First-principles data

| formula | space group | theory | 3p-projected electron count per K site in the occupied bands | centre of gravity of the occupied K 3p states with respect to the top of the valence band [eV] | 6d-projected electron count per Pa site in the occupied bands | centre of gravity of the occupied Pa 6d states with respect to the top of the valence band [eV] | 5f-projected electron count per Pa site in the occupied bands | centre of gravity of the occupied Pa 5f states with respect to the top of the valence band [eV] |
|---|---|---|---|---|---|---|---|---|
| K4PaPu3O12 | Im-3m | r2SCAN+U | 5.9 | -12.19 | 1.6 | -3.25 | 1.5 | -2.13 |